[r2SCAN] c-BN, substitutional carbon impurity at the nitrogen site, charge +1 (remark: such values missed their lab check): initial-state N 1s binding-energy shift from the perfect crystal (one atom 2.5 Å from the defect's centre, the lower in value of 2 sorts there) = 0.68 eV, initial-state N 1s binding-energy shift from the perfect crystal (mean over 2 atoms 2.5 Å from the defect's centre, the higher in value of 2 sorts there) = 0.77 eV, initial-state N 1s binding-energy shift from the perfect crystal (mean over 6 atoms 2.6 Å from the defect's centre, the lower in value of 2 sorts there) = 0.42 eV, initial-state N 1s binding-energy shift from the perfect crystal (mean over 2 atoms 2.6 Å from the defect's centre, the higher in value of 2 sorts there) = 1.04 eV, initial-state N 1s binding-energy shift from the perfect crystal (one atom 2.7 Å from the defect's centre) = 0.98 eV